- ZrN (Fm-3m), Cd dissolved, rich limits set by the pure elements or spontaneous vacancies, ignoring other compounds: optB86b-vdW on r²SCAN geometries (remark: the same calculation in r2SCAN missed its lab check) equilibrium activation energy of diffusion by Zr vacancies, from its most stable site (Zr-rich) 6.80 eV, equilibrium activation energy of diffusion by N vacancies, from its most stable site (Zr-rich) 4.83 eV, equilibrium activation energy of diffusion by Zr vacancies, from its most stable site (N-rich) 3.98 eV, equilibrium activation energy of diffusion by N vacancies, from its most stable site (N-rich) 13.29 eV